First-principles data

The reaction PCl3 → PCl2* + Cl* (opening one of the surface's Si-Si bonds) on Si(100)-(2×1), with one H on each dimer atom (1.18 nm² cell) was studied in optB88-vdW//r²SCAN+rVV10 (remark: r2SCAN+rVV10 missed its lab check on barriers), where its energy barrier with respect to the adsorbed state equals 1.52 eV and its ETS relative to the separated reactants equals 1.09 eV.
Within RPBE//rev-vdW-DF2, the reaction NH3* → NH2* + H* on Ru(10-15) (remark: not checked against measurements) is found to have a reaction energy E_rxn, non-interacting separate adsorbates of -0.51 eV.
Within HSE06, a single Au atom adsorbed on a free-standing buckled antimonene monolayer (remark: such sites, shapes and spins missed their lab check) is found to have an Au height above the top atomic layer in charge state 0 of 0.26 angstrom, a net atomic charge of Au from Bader analysis, charge state 0 of -0.52 e, a M_tot (spin only, q = -1) of 0.0 μB, a nearest-neighbor Au–Sb distance in charge state -1 of 2.62 angstrom and a net atomic charge of Au from Bader analysis, charge state -1 of -0.54 e.
a freestanding ZrO2 membrane with (101) faces and 5 cation layers, derived from the tetragonal P42/nmc polymorph (indexing cell 3.6 Å × 3.6 Å × 5.2 Å, HCl uptake of 3 per 45 Å² per side) was studied in r²SCAN+rVV10 (remark: the same calculation in HSE06 missed its lab check; sensitive to the arrangement of H; the k-mesh can miss a band edge), where its E_vac − E_VBM(bulk) averaged over both surfaces equals 8.46 eV.
GaN (wurtzite), Sc content 25% of cation sites ((0001)-oriented film at +3% biaxial strain, single Ga36Sc12N48 special quasirandom structure, monodomain) was studied in r2SCAN (remark: not checked against measurements), where its piezoelectric constant e33 equals 2.26 C/m2, its piezoelectric constant e31 equals -0.28 C/m2, its piezoelectric constant e15 equals -0.09 C/m2 and its e31,f equals -1.40 C/m2.
A Ga atom (neighbours O at 1.84, 1.84, 1.87 and 1.89 Å; nearest metal Ga at 3.11 Å; 2.43 Å from the defect) at interstitial H (charge 0; as unbonded H; nearest metals Ga at 2.4 Å, Ga at 2.4 Å, Ga at 2.5 Å, Ga at 2.7 Å and Ga at 3.0 Å) in amorphous form of Ga2O3 was studied in LAK on r²SCAN geometries (remark: a learned potential made the glass; the isotropic part lacks core polarization; this form is never the stable one in HSE06), where its isotropic hyperfine coupling a_iso of gallium-69 equals -54.3 MHz, its gallium-69 principal hyperfine value of least magnitude equals -51.8 MHz, its intermediate-magnitude principal value of the ⁶⁹Ga hyperfine tensor equals -55.3 MHz and its ⁶⁹Ga hyperfine principal value (largest in magnitude) equals -55.9 MHz.
Substitutional Re (Re_Ag) in face-centered cubic Ag was studied in PBEsol (remark: this method missed its lab check), where its defect relaxation volume equals -2.5 Å^3, its slope of the defect formation energy versus biaxial strain in the (111) plane (tensile positive) equals 21 meV/% and its strain coefficient of the formation energy for uniaxial stress along [100], tension positive equals 3 meV/%.
Within B2GP-PLYP-D3(BJ)//ωB97X-D3(BJ), O⁻ production by DEA to gas-phase MoOCl3 with MoCl3 as the neutral fragment (remark: not checked against measurements) is found to have a thermodynamic threshold (T = 0 K) of 4.97 eV.
the GaBr + Br⁺ + 2e⁻ channel in the electron ionization of gas-phase GaBr2 was studied in CCSD(T)//ωB97X-D3(BJ) (remark: not checked against measurements), where its thermodynamic threshold (T = 0 K) equals 13.15 eV.
the aqueous cleavage of the Si-O bond of Si(OH)3-OSiH3 (a cluster model of SiO2) by water (no further explicit waters, etchant at 1 mol/L, an alternative to the lowest path found, direct path with no adduct) was studied in r²SCAN-D4/SMD//B3LYP-D4 (remark: this method missed its lab check), where its ΔG‡(25 °C, largest rise from reactants or any earlier minimum) equals 136.2 kJ/mol.
Within harmonic transition-state theory on optB88-vdW//rev-vdW-DF2, the reaction SiF2* → SiF* + F* on Mo(110) precovered with 10.7 O per nm² (1.12 nm² cell) (remark: the same calculation in rev-vdW-DF2 missed its lab check on clean surfaces' barriers; the layer rearranges into a higher form than its reference, and a lower one may exist; the layer has a lower arrangement that the search missed) is found to have a 200 °C forward rate constant, log10(k/s⁻¹) of 4.3, a 300 °C forward rate constant, log10(k/s⁻¹) of 5.7 and a 400 °C forward rate constant, log10(k/s⁻¹) of 6.7.
Zr4Al3 [No. 191] (Al-rich by 0.2 at.%) was studied in RPBE + dilute-defect thermodynamics (remark: the same calculation in r2SCAN missed its lab check on diffusion in compounds; a lower path may exist), where its effective activation energy of Al vacancy diffusion along the c axis at 300 °C (formation + migration) equals 8.90 eV, its total effective activation energy Qc for diffusion parallel to the c axis by the Zr antisite/vacancy defect pair at 300 °C, sum of formation and migration terms equals 10.24 eV, its effective diffusion activation energy parallel to c at 300 °C, divacancy mechanism, including formation and migration terms equals 6.11 eV, its Q_eff (Al interstitial, ∥ c, 300 °C), formation plus migration equals 4.15 eV and its Q_eff (Zr interstitial, ∥ c, 300 °C), formation plus migration equals 5.97 eV.
Within rev-vdW-DF2, C in place of one N atom in the top plane of the N-terminated ε-TaN(10-11) surface (remark: this method missed its lab check on pure metals) is found to have a substitution energy (C taken from gaseous CH4 minus 2 H2, N returned to gaseous NH3 minus 3/2 H2) of 2.77 eV.
Within r²SCAN+rVV10//rev-vdW-DF2, NH2 overlayer on Pt(111) (A = 1.29 nm²) (remark: the surface itself rearranges; at best metastable in rev-vdW-DF2) is found to have an integral formation energy per adsorbate at 14.0 nm⁻², NH3(g)/H2(g) references of 0.59 eV.
Within PBEsol on r²SCAN geometries, an extra Mg atom in amorphous LaAlO3 (charge +2, mean over cells) (remark: not checked against measurements; a learned potential made the glass; a lower path may be missing) is found to have a migration barrier over 10 Å from the lowest-energy site of 2.67 eV.
Within harmonic transition-state theory on r²SCAN+rVV10//rev-vdW-DF2, the reaction TiCp(NH)Cl* → Ti(HCl)CpN* on N/Ti-terminated TiN(100) (remark: the same calculation in rev-vdW-DF2 missed its lab check on barriers; probably too high; only an estimate, as no saddle converged) is found to have a 200 °C forward rate constant, log10(k/s⁻¹) of -56.4, a 300 °C forward rate constant, log10(k/s⁻¹) of -43.6 and a 400 °C forward rate constant, log10(k/s⁻¹) of -34.5.
Cleavage through a sheet of S on Co sites in the (0001) plane of Co [P63/mmc] (4.78 S per nm² or 1 per 4 primitive cells of the plane, neutral cell, cut between atomic planes 1.98 Å apart) was studied in r²SCAN+rVV10 on rescaled PBEsol geometries (remark: not checked against measurements), where its change in rigid work of separation per S atom relative to the pure crystal equals -1.72 eV, its critical cleavage stress σc for rigid separation, estimated at the PBEsol peak-stress opening equals 26.3 GPa and its relative change in cohesive strength vs. the pure crystal (estimated at the separation where the PBEsol traction peaks) equals -28.8 %.
Y-doped wurtzite AlN (8.33% of cations replaced), dopants in full columns along [0001] (relaxed lattice, Al44Y4N48 simulation cell) was studied in r2SCAN (remark: the same calculation in r2SCAN+rVV10 missed its lab check), where its high-frequency relative permittivity ε∞ perpendicular to c equals 4.46 and its optical dielectric constant along the c-axis equals 4.55.
Within r2SCAN, a Ga atom (bonded to 4 O; 3.79 Å from the defect) at interstitial H (charge -1; as a hydroxyl; nearest metals In at 2.5 Å, Zn at 2.6 Å, Ga at 2.6 Å, In at 2.6 Å and In at 3.0 Å) in amorphous In-Ga-Zn oxide (In:Ga:Zn = 2:1:1) (remark: not checked against measurements; a learned potential made the glass; it may ionize in a larger cell; metals trap two of the electrons, and in HSE06 such forms are almost never as stable as charge +1; includes a lasting rearrangement of the glass; without the cell's charged background, about 0.2 eV higher per unit of positive charge; with the core hole its sign may differ) is found to have an initial-state Ga 1s core-level binding energy shift relative to the Ga average in the defect-free film of 0.01 eV and an initial-state Ga 1s core-level binding energy shift relative to the same atom in the defect-free structure of -0.31 eV.
one Cl atom replacing one O atom in amorphous In-Zn oxide (In:Zn atomic ratio 2:1) (at the oxygen site bound to zinc at 1.96 and 2.04 Å and to indium at 2.13 and 2.20 Å prior to defect formation) was studied in HSE06 (remark: a learned potential made the glass; not checked against measurements; one site in one model), where its energy of the oxygen vacancy filling reaction with half a molecule of Cl2 (defect charge 0 unfilled and +1 filled, Fermi level at the conduction band minimum, negative if favoured) equals -1.80 eV and its energy of the oxygen vacancy filling reaction with half a molecule of Cl2 (defect charge +2 unfilled and +1 filled, Fermi level at the conduction band minimum, negative if favoured) equals -1.16 eV.
An O atom (bonded to 3 In and 1 Zn at 2.06 to 2.17 Å) in amorphous InZnO_x (In/Zn = 1/1) (undefected host, quenched structure no. 1) was studied in HSE06 on r²SCAN geometries (remark: such values missed their lab check; a learned potential made the glass), where its ¹⁷O quadrupole coupling C_Q (eQV_zz/h) equals -2.93 MHz.
the gas-phase dissociative ionization e⁻ + AlMe2(SMe) → AlMe(SMe)⁺ + CH3 + 2 e⁻ was studied in PBE0-D3(BJ)//ωB97X-D3(BJ) (remark: not checked against measurements), where its thermodynamic threshold (T = 0 K) equals 9.90 eV.
Within CCSD(T)//ωB97X-D3(BJ), the gas-phase ion-pair formation e⁻ + SiCl2(OSiH3) → SiCl(OSiH3)⁺ + Cl⁻ + e⁻ (remark: not checked against measurements) is found to have a thermodynamic threshold (T = 0 K) of 8.31 eV.
Within HSE06 on r²SCAN geometries, magnesium interstitial in amorphous Si3N4 (charge +2, Fermi level at the gap centre, ⟨lowest-energy site⟩ averaged over the simulation cells) (remark: not checked against measurements; a learned potential made the glass; the guest binds to a flaw of the glass in some cells) is found to have an incorporation energy relative to an isolated Mg atom of -2.12 eV.